{"compound": "Mg4Ru5P2", "space_group": "Pbam, #55", "method": "DFT-r2SCAN", "intensity reflection coefficient at 450 nm [%]": 41, "intensity reflection coefficient at 550 nm [%]": 45, "intensity reflection coefficient at 633 nm [%]": 45, "intensity reflection coefficient at 650 nm [%]": 45}
{"compound": "Na3Li3HgCl8", "space_group": "R-3m", "method": "DFT-r2SCAN", "hole eff. mass (ab plane) [mₑ]": 2.1, "hole effective mass along [001] [mₑ]": 3.6}
{"compound": "AuRuTe4", "space_group": "P2/m, #10", "method": "r2SCAN+rVV10", "volume-normalised absorption cross-section of a small spherical particle in water over 400–700 nm [μm²/μm³]": 14, "volume-normalised absorption cross-section of a small spherical particle in water over 700–1350 nm [μm²/μm³]": 4.0}
{"compound": "Ba4TeSeS2", "space_group": "P2/m, #10", "method": "r2SCAN+rVV10", "m_e* [mₑ]": 0.44}
{"compound": "Ta5W", "space_group": "C2/m, #12", "method": "DFT-r2SCAN", "width of the hyperbolic region [eV]": 0.00, "avg. Im ε_inter for λ from 800 to 2500 nm": 27}
{"compound": "Ag5Zn2Ga5", "space_group": "C2/m, #12", "method": "DFT-r2SCAN", "imaginary part of the interband dielectric function at 0.5 eV": 148, "imaginary part of the interband dielectric function at 0.75 eV": 92, "imaginary part of the interband dielectric function at 1 eV": 55, "imaginary part of the interband dielectric function at 1.25 eV": 45, "imaginary part of the interband dielectric function at 1.5 eV": 38, "imaginary part of the interband dielectric function at 2 eV": 22}
{"compound": "La2O2(O2)", "space_group": "C2/m, #12", "method": "DFT-r2SCAN", "electric field gradient V_zz at La [×10²¹ V/m²]": 5.32, "asymmetry parameter of the electric field gradient at La": 0.18, "La quadrupolar coupling constant C_Q (absolute value) [MHz]": 26.5, "highest-frequency La NQR line [MHz]": 5.66}
{"compound": "Pd2OF2", "space_group": "I4_1/amd, #141", "method": "DFT-r2SCAN", "electric field gradient V_zz at O [×10²¹ V/m²]": 1.23, "asymmetry parameter of the electric field gradient at O": 0.00, "O quadrupolar coupling constant C_Q (absolute value) [MHz]": 0.760, "highest-frequency O NQR line [MHz]": 0.228, "electric field gradient V_zz at F [×10²¹ V/m²]": -13.4, "asymmetry parameter of the electric field gradient at F": 0.31}
{"compound": "LiUF5", "space_group": "I4_1/a, #88", "method": "r2SCAN+U", "modulus of rigidity [GPa]": 43.9, "elastic modulus (E) [GPa]": 112, "Poisson coefficient": 0.27, "density [g/cc]": 6.28, "bulk modulus (K) [GPa]": 81.9, "A_U": 0.41}
{"compound": "CaY2Po4", "space_group": "P2/m, #10", "method": "r2SCAN+rVV10", "average partial charge on calcium by Bader partitioning [e]": 1.44, "average partial charge on yttrium by Bader partitioning [e]": 1.80, "average partial charge on polonium by Bader partitioning [e]": -1.26}
{"compound": "YScNi2Zn", "space_group": "Imm2", "method": "DFT-r2SCAN", "stiffness coefficient c11 [GPa]": 165, "stiffness coefficient c12 [GPa]": 85.1, "stiffness coefficient c13 [GPa]": 76.4, "stiffness coefficient c22 [GPa]": 160, "stiffness coefficient c23 [GPa]": 63.9, "stiffness coefficient c33 [GPa]": 156}
{"compound": "Sc4P3", "space_group": "R-3m, #166", "method": "DFT-r2SCAN", "ħω_p (intraband, unscreened) [eV]": 2.44, "minimum unscreened plasma energy over polarizations [eV]": 0.99, "lowest bulk plasmon energy [eV]": 16.85, "total solar absorptance of an opaque surface [%]": 55, "daylight transmittance of a 10 nm film [%]": 47, "width of the hyperbolic region [eV]": 0.09}